CoPt2Ni [C2/m] | r²SCAN | volume per atom 13.3 Å^3/atom
C2GeSi [P-6m2], ε = +1.5% along [1-100], all other strain components zero | r²SCAN+D3(BJ) | energy difference ΔE with respect to the unstrained lattice 5.056 meV atom⁻¹ | uniaxial tensile stress (negative in compression) 7.258 GPa
HgSTe4Zn4 [R3m] | PET-MAD-S 1.6 (machine-learned potential) | formation energy -0.53 eV/atom
In3Te2 [C2/m] | HSE | volume per atom 31.1 Å^3/atom
AuV [Pmma], using the VPt cell parameters | PET-OMAD-S (machine-learned potential) (remark: without LO-TO splitting) | highest phonon wavenumber at q = 0 (without LO–TO splitting) 301 1/cm
AuCu2Mg [I4/mmm] | GGA-PBEsol | DOS within ~0.2 eV of E_F 0.298 states/eV per atom | average electron speed at the Fermi level 10.80 10⁵ m/s | Voigt–Reuss–Hill shear modulus 45.86 GPa | polycrystalline Young's modulus (Hill) 122.5 GPa | elastic modulus C11 160.0 GPa | elastic modulus C12 96.73 GPa
S2Se4Zr3 [P-3m1] | r²SCAN+rVV10 | lowest zone-center optical phonon frequency (negative if imaginary) 21.40 1/cm
Mg5STe4 [Imm2] | GGA-PBEsol | volume per atom 30.8 Å^3/atom
Mg2SeTe [I-42d], under biaxial strain of +0.75% in the (100) plane | evGW0@PBEsol | calculated band gap E_g 3.61 eV
NbW3CN3 [P3m1] | r²SCAN | cell length a 2.903 Å | cell parameter along the c axis 11.45 Å | density 13.88 g/cc | mean NN distance 2.181 Å
α-lanthanum disulphide | HSE | calculated band gap E_g 1.33 eV
Al2CuNi [I-4m2] | rVV10 | DOS within ~0.2 eV of E_F 0.331 states/eV per atom | average electron speed at the Fermi level 6.914 10⁵ m/s
Sr2SeS5 [P1] | DFT-LDA (remark: doubtful: it includes the strain energy of another functional's geometry) | formation energy -1.15 eV/atom
CFe2Ga2Y [P4/mmm], under biaxial strain of -1.5% in the (001) plane | PET-OMat-S (machine-learned potential) | lowest zone-center optical phonon frequency (negative if imaginary) 143.1 1/cm
AsMgPd5 [P4/mmm] | HSE | DOS within ~0.2 eV of E_F 0.210 states/eV per atom | Voigt–Reuss–Hill shear modulus 59.49 GPa | polycrystalline Young's modulus (Hill) 157.1 GPa | elastic modulus C11 206.4 GPa | elastic modulus C12 123.3 GPa | elastic modulus C13 111.3 GPa
kesterite Ag2CdS4Sn | r²SCAN+rVV10 | volume per atom 24.2 Å^3/atom
Br4Cs2InTl [P2/m] | r²SCAN | ⟨ε_∞⟩ 3.311 | directionally averaged long-wavelength refractive index 1.820
BaSrAg2As2 [P-3m1] | r²SCAN | calculated lowest direct bandgap 0.224 eV
Al3Mn5 [Im-3m] | GGA-PBEsol | elastic modulus C44 144.2 GPa | maximum local spin moment 1.594 μ_B | ν_VRH 0.317
Cl2PZn2 [C2/m] | MACE-MPA-0 (machine-learned potential) | formation energy -0.75 eV/atom
CdPb3S4 [C2/m] | DD-RSH-CAM | calculated lowest direct bandgap 1.637 eV
Au6CuZn2 [P-1] | PET-MAD-S 1.6 (machine-learned potential) (remark: doubtful) | formation energy -0.13 eV/atom
Ag4InSr [F-43m] | GGA-PBEsol | bulk elastic modulus 75 GPa
Ga2LaSi2 [P-3m1] | PET-OMat-S (machine-learned potential) | bulk elastic modulus 62 GPa